First-principles data

formula  symmetry  system  method  density of states N(E) averaged over approximately E_F ± 0.2 eV [states/eV per atom]
Ga4PtIrSr2  #38  biaxial ε_∥ = +1.5%, (001) plane  optB88-vdW  0.433